1. interstitial water molecule (undissociated or as an OH pair) in a-Ga2O3, at a site beside a void where it rests at charge 0 as two hydroxyls, with O bonded to Ga at 1.89 Å, Ga at 2.10 Å, and O bonded to Ga at 1.87 Å, Ga at 1.90 Å: HISS (remark: a learned potential made the glass; not checked against measurements, and a related check on crystals missed; one site in one model; includes a lasting rearrangement of the glass) energy as two hydroxyls less that as the whole molecule -0.85 eV